Simulation summary

With HSE06+D3, we obtain for C4H2N4S4 in C2/c, #15 a calculated smallest direct gap of 4.566 eV.

With DFT (PBEsol), we obtain for Yb2O2S in P-3m1, #164 (remark: 4f levels left out) a calculated smallest direct gap of 3.073 eV.

With DFT (PBEsol), we obtain for Cu6SnWS8 in F-43m a calculated smallest direct gap of 0.445 eV.

With hybrid DFT (HSE06), we obtain for Hg2Be5S7 in I-4m2, #119 a calculated smallest direct gap of 1.890 eV and a hole mass (harmonic mean over directions) of 0.671 m_e.

With rev-vdW-DF2, we obtain for Mo2S2SeTe in P3m1 (-3% biaxial strain in the (0001) plane, other dimensions held) a calculated smallest direct gap of 1.111 eV.

With DD-r2SCANH, we obtain for AlSCl in R3m, #160 (+1.6% strain applied along the [11-20] axis) a calculated smallest direct gap of 6.306 eV and a median energy of the optical transitions of 10.64 eV.

With evGW0@r2SCAN, we obtain for TlAlPAs in Cm, #8 a calculated smallest direct gap of 0.895 eV.

With mBEEF, we obtain for Pb4GeS5 in I4 a calculated smallest direct gap of 1.021 eV.

With HSE06+D3(BJ), we obtain for V2Te9 in C2/c, #15 a calculated smallest direct gap of 0.890 eV.

With GFN1-xTB (tight binding), we obtain for 2H-WS2 in P63/mmc (+2.4% shear strain between [11-20] and [1-100]) a calculated smallest direct gap of 2.086 eV. When unstrained WS2 (P63/mmc) is measured, the smallest direct gap is 2.0 eV (300 K, A exciton transition energy, exciton binding not added).

With hybrid DFT (HSE06), we obtain for an isolated sheet of ordered Hf0.75Ti0.25S2 (in-plane strain: -1.5%, biaxial) a calculated smallest direct gap of 1.425 eV, an energy relative to the unstrained cell of 5.557 meV/atom and a mean in-plane stress, positive in tension of -1.640 N/m.

With DD-PBE0, we obtain for C2Cl3N in P21/c, #14 (at a pressure of 1.5 GPa) a calculated smallest direct gap of 7.564 eV.